Simulation summary

Formula  System  Functional  Remark  Result
attack of NH3(aq) that breaks the Si–N bond of Si(NH2)3-NHSiH3 (a cluster representing silicon nitride)  3 extra explicit H2O, [etchant] = 1 M, associative pathway  LC-ωPBE-D3(BJ)/SMD//B3LYP-D4  this method missed its lab check; in ωB97M-V/SMD it lies below a neighboring minimum, so is no barrier from that side  Gibbs energy ΔG of transition state 2 (transfer of hydrogen) relative to the infinitely separated reactants at 25 °C 83.0 kJ mol⁻¹
Si–N bond cleavage in the silicon nitride cluster model Si(NH2)3-NH2 by HF with H3PO4 in aqueous solution  with 3 extra water molecules treated explicitly, 1 mol L⁻¹ preassembled etchant, via an associative pathway  ωB97M-V/SMD//B3LYP-D4  this method missed its lab check; in ωB97M-V/SMD it lies below a neighboring minimum, so is no barrier from that side  Gibbs energy ΔG of transition state 2 (transfer of hydrogen) relative to the infinitely separated reactants at 25 °C -86.0 kJ mol⁻¹
aqueous oxidation of the Si-C bond of Si(OH)3-CH3 (a cluster model of a low-k organosilicate) by HO2⁻  explicit solvation by 3 extra waters, 1 molar etchant, oxidation in more than one elementary step  ωB97M-V/C-PCM//B3LYP-D4  this method missed its lab check; probably too high, as this functional overestimates saddles with a long O-O bond  Gibbs energy of the second transition state relative to the separated reactants (C-O forms, Si-C breaks, O-O breaks and H transfer, 25 °C) 111.5 kJ/mol
the aqueous cleavage of the Si-N bond of Si(NH2)3-NHSiH3 (a cluster model of silicon nitride) by HF2⁻  3 further explicit waters, etchant at 1 mol/L, associative path  LC-ωPBE-D3(BJ)/SMD//B3LYP-D4  this method missed its lab check; in ωB97M-V/SMD it lies below a neighboring minimum, so is no barrier from that side  Gibbs energy ΔG of transition state 2 (transfer of hydrogen) relative to the infinitely separated reactants at 25 °C 27.7 kJ mol⁻¹
hydrolysis of the Si-Si bond in Si(SiH3)2(OH)-SiH3 (a cluster model of silicon) in aqueous solution  associative pathway in pure water, 4 extra explicit H2O  ωB97M-V/SMD//B3LYP-D4  this method missed its lab check; in ωB97M-V/SMD it lies below a neighboring minimum, so is no barrier from that side  Gibbs energy ΔG of transition state 2 (transfer of hydrogen) relative to the infinitely separated reactants at 25 °C 98.1 kJ mol⁻¹; ΔG_TS4 relative to the sum of the isolated reactants (transfer of 2 H, T = 25 °C) 91.9 kJ mol⁻¹
aqueous cleavage of the Ge-Si bond of Ge(OSiH3)(SiH3)2-SiH3 (a cluster model of SiGe under its native oxide) by F⁻  3 extra explicit H2O, [etchant] = 1 M, associative pathway  ωB97M-V/SMD//B3LYP-D4  this method missed its lab check; in ωB97M-V/SMD it lies below a neighboring minimum, so is no barrier from that side  Gibbs energy of the second transition state relative to the separated reactants (Ge-O forms and Ge-Si breaks, 25 °C) 131.8 kJ/mol
the aqueous cleavage of the Si-N bond of Si(NHSiH3)3-NH2 (a cluster model of silicon nitride) by water (helped by HF)  3 further explicit waters, etchant at 1 mol/L, associative path  r2SCAN-D4/SMD//B3LYP-D4  this method missed its lab check; in ωB97M-V/SMD it lies below a neighboring minimum, so is no barrier from that side  ΔG‡(TS2) with respect to the separated reactants for Si–N bond scission at 25 °C 5.0 kJ mol⁻¹
cleavage by aqueous H3PO4 of the Si–N bond of Si(NH2)2-NH in cyclic Si(NH2)2NH(SiH2NH)2, a cluster model for silicon nitride  3 extra explicit H2O, [etchant] = 1 M, associative pathway  LC-ωPBE-D3(BJ)/SMD//B3LYP-D4  this method missed its lab check; in ωB97M-V/SMD it lies below a neighboring minimum, so is no barrier from that side  Gibbs energy ΔG of transition state 2 (transfer of hydrogen) relative to the infinitely separated reactants at 25 °C -31.6 kJ mol⁻¹
splitting of the Ge-Ge bond by aqueous F⁻ in the GeH(GeH3)F-GeH3 cluster representing germanium  3 extra explicit H2O, [etchant] = 1 M, associative pathway  r2SCAN-D4/SMD//B3LYP-D4  this method missed its lab check; in ωB97M-V/SMD it lies below a neighboring minimum, so is no barrier from that side  Gibbs energy of the second transition state relative to the separated reactants (Ge-O forms and Ge-Ge breaks, 25 °C) 118.7 kJ/mol
wet-etch step in which aqueous HF breaks the Si-N bond of SiH(NH2)2-NHSiH3 (a cluster representing high-hydrogen-content nitride or polysilazane)  3 extra explicit H2O, [etchant] = 1 M, associative pathway  DLPNO-CCSD(T)/CBS//B3LYP-D4 plus ωB97M-V/SMD solvation  this method missed its lab check; in ωB97M-V/SMD it lies below a neighboring minimum, so is no barrier from that side  Gibbs energy ΔG of transition state 2 (transfer of hydrogen) relative to the infinitely separated reactants at 25 °C -4.6 kJ mol⁻¹; Gibbs free energy of the fourth transition state (H transfer) relative to the separated reactants at 25 °C -25.3 kJ mol⁻¹
the aqueous cleavage of the Ge-Si bond of GeH2(SiH3)-SiH3 (a cluster model of SiGe) by water  3 further explicit waters, in pure water, direct path with no adduct  r2SCAN-D4/SMD//B3LYP-D4  this method missed its lab check; in ωB97M-V/SMD it lies below a neighboring minimum, so is no barrier from that side  G_rel of the 2nd TS (2 H transfers, T = 25 °C, zero at isolated reactants) 170.3 kJ mol⁻¹
aqueous-phase silicon–oxygen bond scission by H3PO4 in silicon oxynitride modeled as the Si(NHSiH3)(OSiH3)(OH)-OSiH3 cluster  3 extra explicit H2O, [etchant] = 1 M, associative pathway  ωB97M-V/SMD//B3LYP-D4  this method missed its lab check; in ωB97M-V/SMD it lies below a neighboring minimum, so is no barrier from that side  G_rel of the 2nd TS (2 H transfers, T = 25 °C, zero at isolated reactants) 55.9 kJ mol⁻¹
aqueous Si–N cleavage of the Si(NH2)3-NHSiF3 cluster model of SiN_x with water as the reactant and H3PO4 as the promoter  3 extra explicit H2O, [etchant] = 1 M, associative pathway  r2SCAN-D4/SMD//B3LYP-D4  this method missed its lab check; in ωB97M-V/SMD it lies below a neighboring minimum, so is no barrier from that side  Gibbs energy ΔG of transition state 2 (transfer of hydrogen) relative to the infinitely separated reactants at 25 °C -26.8 kJ mol⁻¹; Gibbs free energy of TS3 (2 H transfers) relative to the separated reactants at 25 °C -28.0 kJ mol⁻¹; Gibbs free energy of the fourth transition state (H transfer) relative to the separated reactants at 25 °C -19.7 kJ mol⁻¹; Gibbs energy of the hydrogen-transfer transition state TS5 referenced to infinitely separated reactants at 25 °C -21.1 kJ mol⁻¹
wet-etch step in which aqueous H2PO4⁻ breaks the Si-O bond of the SiO2 cluster model Si(OH)2F-OSiH3  3 extra explicit H2O, [etchant] = 1 M, associative pathway  LC-ωPBE-D3(BJ)/SMD//B3LYP-D4  this method missed its lab check; in ωB97M-V/SMD it lies below a neighboring minimum, so is no barrier from that side  Gibbs energy ΔG of transition state 2 (transfer of hydrogen) relative to the infinitely separated reactants at 25 °C 35.3 kJ mol⁻¹
the aqueous cleavage of the Si-N bond of Si(CH3)2(NH2)-NHSiH3 (a cluster model of SiCN) by HF with H3O⁺  3 further explicit waters, etchant at 1 mol/L, its parts already together, associative path  ωB97M-V/C-PCM//B3LYP-D4  this method missed its lab check; in ωB97M-V/SMD it lies below a neighboring minimum, so is no barrier from that side  Gibbs energy ΔG of transition state 2 (transfer of hydrogen) relative to the infinitely separated reactants at 25 °C -50.1 kJ mol⁻¹
acid hydrolysis of the Ge–O bond in the GeO2 cluster model GeCl3-OGeH3 by aqueous H3O⁺  3 extra explicit H2O, [etchant] = 1 M, associative pathway  PBE0-D3(BJ)/SMD//B3LYP-D4  this method missed its lab check; in ωB97M-V/SMD it lies below a neighboring minimum, so is no barrier from that side  Gibbs energy ΔG of transition state 2 (transfer of hydrogen) relative to the infinitely separated reactants at 25 °C 60.2 kJ mol⁻¹; ΔG(TS3, H transfer) vs. separated reactants at 25 °C 59.9 kJ mol⁻¹